Simulation summary

| Formula | Symmetry | Functional | Result |
|---|---|---|---|
| NaLa2AlS5 | Cmc21 | DFT (r2SCAN) | main component V_zz of the EFG tensor at Na -0.142 ×10²¹ V/m²; asymmetry parameter of the electric field gradient at Na 0.20; Na quadrupolar coupling magnitude 0.357 MHz; highest zero-field quadrupole resonance frequency of the Na nuclei 0.180 MHz; main component V_zz of the EFG tensor at Al 0.42 ×10²¹ V/m²; asymmetry parameter of the electric field gradient at Al 0.09 |
| monoclinic C₈H₈N₂Se | P2₁/c | r2SCAN+rVV10 | average atomic basin volume of carbon from Bader analysis 10.0 Å3; average atomic basin volume of hydrogen from Bader analysis 6.0 Å3; average atomic basin volume of nitrogen from Bader analysis 12.7 Å3; average atomic basin volume of selenium from Bader analysis 36.5 Å3 |